AlSi5B23 (Cm)
functional: r2SCAN+rVV10
formation enthalpy: -0.01 eV/atom